Simulation summary

- bare W(110), trichloro(cyclopentadienyl)hafnium adsorbed on a full inhibitor layer of butanethiol (bound by BuSH → C4H9* + S* + ½ H2; 2.7 per nm²), less one molecule per cell,, 1.48 nm² cell: transition-state theory on r2SCAN+rVV10 (remark: not checked against measurements; with estimated vibrations) molecular desorption activation energy from the local Arrhenius slope at 250 °C 1.76 eV, log10 of the attempt frequency for molecular desorption in s⁻¹ at 250 °C 18.7, log10 of the rate constant for non-dissociative desorption in s⁻¹ at 150 °C -2.3, log10 of the rate constant for non-dissociative desorption in s⁻¹ at 250 °C 1.7, log10 of the rate constant for non-dissociative desorption in s⁻¹ at 350 °C 4.4
- OH-terminated amorphous Al₂O₃ (7.2 OH nm⁻²), Mo(CO)6 adsorbed on a full inhibitor layer of hexafluoroacetylacetone (enol) (bound by Hhfac + OH* → C5HO2F6* + H2O; 2.7 per nm²), less one molecule per cell,, simulation cell cross-section 1.11 nm²: transition-state theory on ωB97M-V//r2SCAN+rVV10 (remark: not checked against measurements; one patch of a glass that a learned potential made; the slab has a lower form; with estimated vibrations) molecular desorption activation energy from the local Arrhenius slope at 250 °C 0.48 eV, log10 of the rate constant for non-dissociative desorption in s⁻¹ at 150 °C 10.7, log10 of the rate constant for non-dissociative desorption in s⁻¹ at 250 °C 11.8, log10 of the rate constant for non-dissociative desorption in s⁻¹ at 350 °C 12.5
- OH-terminated amorphous SiO₂ (4.1 OH nm⁻²), Hf(NO3)4 adsorbed on a full inhibitor layer of (dimethylamino)trimethylsilane (bound by SiMe3(NMe2) + H* → SiC3H9* + C2H7N; 2.8 per nm²), simulation cell cross-section 1.45 nm²: transition-state theory on HSE06-D3(BJ)//r2SCAN+rVV10 (remark: not checked against measurements; one patch of a glass that a learned potential made; the slab has a lower form; with estimated vibrations) molecular desorption activation energy from the local Arrhenius slope at 250 °C 0.54 eV, log10 of the rate constant for non-dissociative desorption in s⁻¹ at 150 °C 11.2, log10 of the rate constant for non-dissociative desorption in s⁻¹ at 250 °C 12.4
- OH-terminated amorphous HfO₂ (6.7 OH nm⁻²), HfI4 adsorbed on a full inhibitor layer of acetic acid (bound by AcOH + OH* → C2H3O2* + H2O; 6.7 per nm²), simulation cell cross-section 1.19 nm²: transition-state theory on HSE06-D3(BJ)//r2SCAN+rVV10 (remark: not checked against measurements; one patch of a glass that a learned potential made; with estimated vibrations) molecular desorption activation energy from the local Arrhenius slope at 250 °C 1.85 eV, log10 of the rate constant for non-dissociative desorption in s⁻¹ at 150 °C -2.9, log10 of the rate constant for non-dissociative desorption in s⁻¹ at 250 °C 1.4, log10 of the rate constant for non-dissociative desorption in s⁻¹ at 350 °C 4.2
- amorphous Si₃N₄ with 4.3 NH₂ and 4.3 NH per 100 Å² of surface, tetraisopropoxohafnium adsorbed, simulation cell cross-section 2.33 nm²: transition-state theory on rev-vdW-DF2//r2SCAN+rVV10 (remark: not checked against measurements; one patch of a glass that a learned potential made; the slab has a lower form) molecular desorption activation energy from the local Arrhenius slope at 250 °C 1.61 eV, log10 of the rate constant for non-dissociative desorption in s⁻¹ at 150 °C 4.2, log10 of the rate constant for non-dissociative desorption in s⁻¹ at 250 °C 7.9, log10 of the rate constant for non-dissociative desorption in s⁻¹ at 350 °C 10.4, log10 of the rate constant for non-dissociative desorption in s⁻¹ at 450 °C 12.2
- clean Ru(0001) surface, (benzene)(1,3-cyclohexadiene)ruthenium adsorbed on a full inhibitor layer of (dimethylamino)trimethylsilane (bound by SiMe3(NMe2) → SiC5H14N* + ½ H2; 1.9 per nm²), simulation cell cross-section 1.57 nm²: transition-state theory on optB88-vdW//r2SCAN+rVV10 (remark: not checked against measurements; with estimated vibrations) molecular desorption activation energy from the local Arrhenius slope at 250 °C 0.66 eV, log10 of the rate constant for non-dissociative desorption in s⁻¹ at 150 °C 10.0, log10 of the rate constant for non-dissociative desorption in s⁻¹ at 250 °C 11.5, log10 of the rate constant for non-dissociative desorption in s⁻¹ at 350 °C 12.5
- clean TiN(100) surface, MoOF4 adsorbed on a full inhibitor layer of acetylacetone (enol) (bound by Hacac → C5H7O2* + ½ H2; 3.4 per nm²), less one molecule per cell,, simulation cell cross-section 1.78 nm²: transition-state theory on rev-vdW-DF2//r2SCAN+rVV10 (remark: not checked against measurements; its electronic state is in doubt; with estimated vibrations) molecular desorption activation energy from the local Arrhenius slope at 400 °C 2.75 eV, log10 of the rate constant for non-dissociative desorption in s⁻¹ at 250 °C -8.2, log10 of the rate constant for non-dissociative desorption in s⁻¹ at 400 °C -2.2, log10 of the rate constant for non-dissociative desorption in s⁻¹ at 550 °C 1.5
- clean Mo(110) surface, 3-hexyne adsorbed, simulation cell cross-section 1.12 nm²: transition-state theory on r2SCAN+rVV10 molecular desorption activation energy from the local Arrhenius slope at 250 °C 4.51 eV, log10 of the attempt frequency for molecular desorption in s⁻¹ at 250 °C 18.9, log10 of the rate constant for non-dissociative desorption in s⁻¹ at 150 °C -34.8, log10 of the rate constant for non-dissociative desorption in s⁻¹ at 250 °C -24.5, log10 of the rate constant for non-dissociative desorption in s⁻¹ at 350 °C -17.6, log10 of the rate constant for non-dissociative desorption in s⁻¹ at 450 °C -12.6
- clean Cu(111) surface, HfCl4 adsorbed on a full inhibitor layer of 1,3-dimethylimidazol-2-ylidene (bound by IMe → C5H7N2* + ½ H2; 3.4 per nm²), simulation cell cross-section 1.48 nm²: transition-state theory on optB88-vdW//r2SCAN+rVV10 (remark: not checked against measurements; the adsorbed precursor has a lower state, perhaps behind a barrier; with estimated vibrations) molecular desorption activation energy from the local Arrhenius slope at 250 °C 0.73 eV, log10 of the rate constant for non-dissociative desorption in s⁻¹ at 150 °C 8.1, log10 of the rate constant for non-dissociative desorption in s⁻¹ at 250 °C 9.8, log10 of the rate constant for non-dissociative desorption in s⁻¹ at 350 °C 10.9